ωB97M-V/SMD//B3LYP-D4 run on F⁻-induced Ge-Ge bond breaking in GeH₂F-GeH₃ (a germanium cluster model) in water, explicit solvation by 3 extra waters, 1 molar etchant, direct channel, not via an adduct (remark: this method missed its lab check) finished: electronic energy of the reactant complex relative to the separated reactants = -27.0 kJ/mol, electronic energy of the first transition state relative to the separated reactants (Ge-F forms, Ge-O forms and Ge-Ge breaks) = 70.2 kJ/mol, electronic energy of the intermediate relative to the separated reactants (with the bond broken and a new group on the center) = 47.4 kJ/mol, electronic energy of the second transition state relative to the separated reactants (H transfer) = 65.8 kJ/mol, electronic energy of the product complex relative to the separated reactants = -49.9 kJ/mol
ωB97M-V/SMD//B3LYP-D4 run on the aqueous cleavage of the Ga-O bond of Ga(OH)2(H2O)-OGa(OH)2(H2O) (a cluster model of Ga2O3) by HF2⁻, 3 further explicit waters, etchant at 1 mol/L, a path on which the metal first binds the new group (remark: this method missed its lab check; includes the metal's uptake of water; the metal may hold too few waters; forms with a further bridge, which can be much lower, were left out) finished: electronic energy of the reactant complex relative to the separated reactants = -84.2 kJ/mol, electronic energy of the first transition state relative to the separated reactants (Ga-F forms and H transfer) = -81.5 kJ/mol, electronic energy of the first intermediate relative to the separated reactants (with the bond whole and a new group other than water on the metal) = -105.6 kJ/mol, electronic energy of the second transition state relative to the separated reactants (Ga-F forms and H transfer) = -95.7 kJ/mol, electronic energy of the second intermediate relative to the separated reactants (with the bond whole and a new group other than water on the metal) = -137.1 kJ/mol, electronic energy of the third transition state relative to the separated reactants (Ga-O breaks) = -100.0 kJ/mol
ωB97M-V/SMD//B3LYP-D4 run on the aqueous cleavage of the Si-N bond of SiF-NH at a corner of the cage Si4(NH)6, whose other corners bear H (a cluster model of silicon nitride) by F⁻, 3 further explicit waters, etchant at 1 mol/L, associative path (remark: this method missed its lab check) finished: electronic energy of the reactant complex relative to the separated reactants = -47.0 kJ/mol, electronic energy of the first transition state relative to the separated reactants (Si-F forms) = -19.7 kJ/mol, electronic energy of the first intermediate relative to the separated reactants (adduct) = -55.1 kJ/mol, electronic energy of the second transition state relative to the separated reactants (H transfer) = -24.9 kJ/mol, electronic energy of the second intermediate relative to the separated reactants (adduct) = -35.1 kJ/mol, electronic energy of the third transition state relative to the separated reactants (Si-N breaks) = -31.0 kJ/mol
ωB97M-V/SMD//B3LYP-D4 run on wet-etch step in which aqueous OH⁻ and N(CH₃)₄⁺ together break the Si-O bond of the SiO₂ model Si(OH)₂F-OSiH₃, associative reaction path, 1 M etchant as a preformed complex, 3 added explicit waters (remark: this method missed its lab check) finished: electronic energy of the reactant complex relative to the separated reactants = -108.5 kJ/mol, electronic energy of the first transition state relative to the separated reactants (Si-O forms and 2 H transfers) = -54.8 kJ/mol, electronic energy of the intermediate relative to the separated reactants (adduct) = -120.1 kJ/mol, electronic energy of the second transition state relative to the separated reactants (Si-O breaks) = -71.2 kJ/mol, electronic energy of the product complex relative to the separated reactants = -105.2 kJ/mol
ωB97M-V/SMD//B3LYP-D4 run on aqueous cleavage of the Sn-O bond of Sn(OH)3-OZn(OH)(H2O)2 (a cluster model of an oxide of In, Ga, Zn or Sn, such as IGZO or ITO) by HF with H3O⁺, reactants plus 3 explicit H2O, preformed etchant complex conc. 1 M, incoming group attaches to the metal first (remark: this method missed its lab check; includes the metal's uptake of water; the metal may hold too few waters; forms with a further bridge, which can be much lower, were left out) finished: electronic energy of the reactant complex relative to the separated reactants = -211.1 kJ/mol, electronic energy of the first transition state relative to the separated reactants (Sn-F forms) = -205.0 kJ/mol, electronic energy of the first intermediate relative to the separated reactants (with the bond whole and a new group other than water on the metal) = -265.8 kJ/mol, electronic energy of the second transition state relative to the separated reactants (2 H transfers) = -221.0 kJ/mol, electronic energy of the second intermediate relative to the separated reactants (with the bond whole and a new group other than water on the metal) = -233.8 kJ/mol, electronic energy of the third transition state relative to the separated reactants (Sn-O breaks) = -226.2 kJ/mol
ωB97M-V/SMD//B3LYP-D4 run on HCl-induced splitting of YF₂(H₂O)-OY(OH)₂(H₂O) (Y₂O₃ model cluster) at its Y–O bond under aqueous conditions, reactants plus 3 explicit H2O, preformed etchant complex conc. 1 M, incoming group attaches to the metal first (remark: this method missed its lab check; includes the metal's uptake of water; the metal may hold too few waters; forms with a further bridge, which can be much lower, were left out) finished: electronic energy of the reactant complex relative to the separated reactants = -208.9 kJ/mol, electronic energy of the first transition state relative to the separated reactants (Y-Cl forms) = -197.2 kJ/mol, electronic energy of the intermediate relative to the separated reactants (with the bond whole and a new group other than water on the metal) = -205.0 kJ/mol, electronic energy of the second transition state relative to the separated reactants (Y-O breaks) = -164.3 kJ/mol, electronic energy of the product complex relative to the separated reactants = -173.9 kJ/mol
ωB97M-V/SMD//B3LYP-D4 run on breaking of the Si-C bond by H2O attack on Si(OSiH₃)₂(OH)-CH₃ (a molecular model of low-k organosilicate) in aqueous media, associative route in pure H₂O, 3 explicit waters in addition to the reactants (remark: this method missed its lab check) finished: electronic energy of the reactant complex relative to the separated reactants = -35.0 kJ/mol, electronic energy of the first transition state relative to the separated reactants (Si-O forms and 2 H transfers) = 51.9 kJ/mol, electronic energy of the intermediate relative to the separated reactants (adduct) = 41.9 kJ/mol, electronic energy of the second transition state relative to the separated reactants (Si-C breaks and H transfer) = 147.1 kJ/mol, electronic energy of the product complex relative to the separated reactants = -116.1 kJ/mol
ωB97M-V/SMD//B3LYP-D4 run on aqueous oxidation of the Si-Si bond of Si(GeH3)2(OH)-SiH3 (a cluster model of SiGe) by peracetic acid, microsolvated by 3 additional H2O, c(etchant) = 1 mol/L, oxidation in multiple steps (remark: this method missed its lab check) finished: electronic energy of the reactant complex relative to the separated reactants = -40.1 kJ/mol, electronic energy of the first transition state relative to the separated reactants (Si-O forms and 2 H transfers) = 19.3 kJ/mol, electronic energy of the intermediate relative to the separated reactants (adduct) = 13.3 kJ/mol, electronic energy of the second transition state relative to the separated reactants (Si-O forms, Si-Si breaks and O-O breaks) = 28.4 kJ/mol, electronic energy of the product complex relative to the separated reactants = -569.4 kJ/mol
ωB97M-V/SMD//B3LYP-D4 run on splitting of Si(OSiH₃)(OH)₂–CH₃ (a cluster mimicking low-k organosilica) at the Si–C bond by OH⁻ under aqueous conditions, with 3 extra explicit water molecules and 1 M etchant, via an associative route (remark: this method missed its lab check) finished: electronic energy of the reactant complex relative to the separated reactants = -81.1 kJ/mol, electronic energy of the first transition state relative to the separated reactants (Si-O forms and H transfer) = -22.0 kJ/mol, electronic energy of the intermediate relative to the separated reactants (adduct) = -58.0 kJ/mol, electronic energy of the second transition state relative to the separated reactants (Si-C breaks and H transfer) = 48.6 kJ/mol, electronic energy of the product complex relative to the separated reactants = -162.6 kJ/mol
ωB97M-V/SMD//B3LYP-D4 run on cleavage of the Si–C bond of Si(OH)₃–CH₃, a molecular model of a low-κ organosilicate dielectric, by a pair of HF molecules in water, associative reaction path, 1 M etchant as a preformed complex, 3 added explicit waters (remark: this method missed its lab check) finished: electronic energy of the reactant complex relative to the separated reactants = -41.1 kJ/mol, electronic energy of the first transition state relative to the separated reactants (Si-F forms) = -1.1 kJ/mol, electronic energy of the intermediate relative to the separated reactants (adduct) = -11.4 kJ/mol, electronic energy of the second transition state relative to the separated reactants (Si-C breaks and 2 H transfers) = 98.7 kJ/mol, electronic energy of the product complex relative to the separated reactants = -138.4 kJ/mol
ωB97M-V/SMD//B3LYP-D4 run on aqueous cleavage of the Ge-Si bond of GeH-Si at a corner of a ten-atom cage cut from silicon and capped with H, as on a (111) face, with Si elsewhere (a cluster model of SiGe) by OH⁻, explicit solvation by 3 extra waters, 1 molar etchant, direct channel, not via an adduct (remark: this method missed its lab check) finished: electronic energy of the reactant complex relative to the separated reactants = -27.1 kJ/mol, electronic energy of the intermediate relative to the separated reactants (with the bond broken and a new group on the center) = 45.6 kJ/mol, electronic energy of the second transition state relative to the separated reactants (H transfer) = 80.8 kJ/mol, electronic energy of the product complex relative to the separated reactants = -6.8 kJ/mol
ωB97M-V/SMD//B3LYP-D4 run on the aqueous cleavage of the Ga-As bond of Ga(OH)2(H2O)-AsH2 (a cluster model of GaAs) by water, 1 further explicit water, in pure water, hydrolysis (remark: this method missed its lab check; includes the metal's uptake of water; the metal may hold too few waters) finished: electronic energy of the reactant complex relative to the separated reactants = -45.3 kJ/mol, electronic energy of the first transition state relative to the separated reactants (3 H transfers) = 45.7 kJ/mol, electronic energy of the intermediate relative to the separated reactants (with the bond whole and no new group other than water on the metal) = -11.2 kJ/mol, electronic energy of the second transition state relative to the separated reactants (Ga-O forms and Ga-As breaks) = 16.8 kJ/mol, electronic energy of the product complex relative to the separated reactants = -20.8 kJ/mol
ωB97M-V/SMD//B3LYP-D4 run on ethylenediamine-promoted Si–O bond hydrolysis of the SiO₂ cluster model Si(OSiH₃)F₂-OSiH₃ in water, with 3 extra explicit water molecules and 1 M etchant, via an associative route (remark: this method missed its lab check) finished: electronic energy of the reactant complex relative to the separated reactants = -36.8 kJ/mol, electronic energy of the first transition state relative to the separated reactants (Si-O forms) = -29.8 kJ/mol, electronic energy of the first intermediate relative to the separated reactants (adduct) = -47.9 kJ/mol, electronic energy of the second transition state relative to the separated reactants (2 H transfers) = -35.0 kJ/mol, electronic energy of the second intermediate relative to the separated reactants (adduct) = -112.2 kJ/mol, electronic energy of the third transition state relative to the separated reactants (H transfer) = -88.8 kJ/mol
ωB97M-V/SMD//B3LYP-D4 run on Sc-O bond breaking by acid hydrolysis (H₃O⁺, aqueous) in the ScF₂(H₂O)-OSc(OH)₂(H₂O) cluster model of Sc₂O₃, with 3 extra water molecules treated explicitly, 1 mol L⁻¹ etchant, via hydrolysis (remark: this method missed its lab check; includes the metal's uptake of water; the metal may hold too few waters; forms with a further bridge, which can be much lower, were left out) finished: electronic energy of the reactant complex relative to the separated reactants = -201.1 kJ/mol, electronic energy of the transition state relative to the separated reactants (Sc-O breaks) = -149.7 kJ/mol, electronic energy of the product complex relative to the separated reactants = -163.4 kJ/mol
ωB97M-V/SMD//B3LYP-D4 run on the aqueous cleavage of the Si-O bond of Si(OSiH3)(OH)2-OSiH3 (a cluster model of SiO2) by HO2⁻ (keeping its O-O bond), 3 further explicit waters, etchant at 1 mol/L, associative path (remark: this method missed its lab check) finished: electronic energy of the reactant complex relative to the separated reactants = -85.4 kJ/mol, electronic energy of the first transition state relative to the separated reactants (Si-O forms) = -44.8 kJ/mol, electronic energy of the intermediate relative to the separated reactants (adduct) = -75.8 kJ/mol, electronic energy of the second transition state relative to the separated reactants (Si-O breaks) = -27.5 kJ/mol, electronic energy of the product complex relative to the separated reactants = -60.5 kJ/mol
ωB97M-V/SMD//B3LYP-D4 run on the aqueous cleavage of the Si-C bond of Si(OH)3-CH2SiH3 (a cluster model of SiC or SiCO) by F⁻, 1 further explicit water, etchant at 1 mol/L, associative path (remark: this method missed its lab check; with so few waters the separated reactants lie too high, so the etchant seems too reactive) finished: electronic energy of the reactant complex relative to the separated reactants = -60.4 kJ/mol, electronic energy of the first transition state relative to the separated reactants (Si-F forms) = -40.7 kJ/mol, electronic energy of the intermediate relative to the separated reactants (adduct) = -51.5 kJ/mol, electronic energy of the second transition state relative to the separated reactants (Si-C breaks and H transfer) = 51.5 kJ/mol, electronic energy of the product complex relative to the separated reactants = -120.7 kJ/mol